Simulation summary

Task: estimate the r2SCAN+U result for monoclinic Ba2CaCoNb2F14 (space group C2/c) (remark: the magnetic order is undecided).
Answer: maximum local moment m_max 2.60 μB, spontaneous magnetization 0.04 T and magnetic energy difference ΔE = E_other − EFM (lowest-energy other order) -16 meV per magnetic atom